Computed values

compound & symmetry & case & functional & remark & result \\
\hline
PdNiSn$_{2}$ intermetallic & P-3m1 & (11-20) surface, 8.0 Å thick layer & optB86b-vdW & - & workfunction 4.62 eV \\
strontium zinc gallium germanide Sr$_{2}$Zn$_{3}$Ga$_{4}$Ge & P-4m2 & neutral antisite Ge on the Zn sublattice ($\mathrm{Ge_{Zn}}$) (4-fold site), 30-atom simulation cell & DFT (PBEsol) & - & density of states within about 0.4 eV of the Fermi energy 0.294 states/eV per atom \\
Zr$_{4}$CuC$_{2}$N (11-20) & R-3m & 4.9 Å thick layer & DFT-LDA & doubtful: it includes the strain energy of another functional's geometry & surface energy 2.78 J/m^2 \\
silver aluminum sulfide AgAlS$_{2}$ & P3m1 & Cr dopant on an Ag site ($\mathrm{Cr_{Ag}}$), 1 out of 9 & DFT (PBEsol) & - & substitution energy E$_{sub}$ 0.79 eV \\
In$_{2}$Ga$_{2}$Se$_{3}$Te & - & freestanding sheet & HISS+SOC & - & calculated largest gap near E$_{F}$ 2.357 eV; calculated energy separation between the highest filled and lowest empty states 2.357 eV \\
tantalum iron telluride TaFeTe$_{2}$ & P3m1 & - & r2SCAN+D3(BJ) & - & net magnetic moment μ 0.24 Bohr magnetons per atom \\
magnesium zinc selenide Mg$_{3}$ZnSe$_{4}$ & P-43m & Te dopant on a Se site ($\mathrm{Te_{Se}}$), 1 out of 16 & HSE06 hybrid DFT & - & calculated largest gap near E$_{F}$ 3.043 eV; calculated energy separation between the highest filled and lowest empty states 3.043 eV \\
Pt$_{2}$Co$_{5}$Al$_{7}$ intermetallic & P2/m & - & r2SCAN meta-GGA & - & density of states within about 0.4 eV of the Fermi energy 0.316 states/eV per atom; spin polarization ratio near the Fermi energy 36.45 %; maximum spin magnetic moment on a single atom 0.879 μB \\
MgScPd$_{4}$Ga$_{2}$ intermetallic & R-3m & neutral antisite Sc on the Pd sublattice ($\mathrm{Sc_{Pd}}$) (next to 4 Ga, 3 Mg and 1 Sc), 32-atom simulation cell & r2SCAN meta-GGA & - & average outward displacement of the defect's nearest neighbors 0.137 angstrom; max. displacement of host atoms 0.222 angstrom \\
Y$_{6}$GeTe$_{3}$Se$_{2}$ (010) & C2/m & 6.2 Å thick layer & WC & - & workfunction 2.60 eV \\
AuCu$_{2}$In$_{4}$ intermetallic & C2/m & (100) surface, 10.7 Å thick layer & r2SCAN meta-GGA & - & workfunction 4.25 eV \\
Ni$_{3}$AuInBi intermetallic & P3m1 & (11-20) surface, 4.4 Å thick layer & AM05 & - & workfunction 4.14 eV \\
MgPt5P & P4/mmm & Ag substituting for Mg, 1 in 4 & DFT (PBEsol) & - & substitution energy E$_{sub}$ 2.96 eV \\
In$_{5}$P$_{2}$As$_{3}$ & F222 & Sn dopant on an As site ($\mathrm{Sn_{As}}$) (site 2 of 2), 1 out of 9 & HSE06 hybrid DFT & - & substitution energy E$_{sub}$ 1.90 eV \\
CdZn$_{2}$S$_{2}$Se (11-20) & R3m & 5.9 Å thick layer & HSE06 hybrid DFT & - & average nearest-neighbor distance 2.353 angstrom; film thickness t from the outermost nuclear positions 4.691 angstrom; closest atom–atom distance 2.258 angstrom \\
Ti2VAu & P4/mmm & Pt substituting for Au, 1 in 8 & HISS & - & density of states within about 0.4 eV of the Fermi energy 0.724 states/eV per atom \\